Compound; Space group; System; Theory; Ionization energy [eV]
IMgO₆Tl; P312, trigonal; (112̄0) surface plane, d_slab = 7.8 Å; GGA-PBEsol; 7.21